MACE-MPA-0 (machine-learned potential) gives ZB InP (shear strain of +1.8% between the [001] and [110] directions) a lowest optical phonon at the zone centre (negative if imaginary) of 279.9 cm⁻¹.
r2SCAN gives Si5GeSn4 [R3m] (at 4 GPa) a lowest optical phonon at the zone centre (negative if imaginary) of 38.36 cm⁻¹.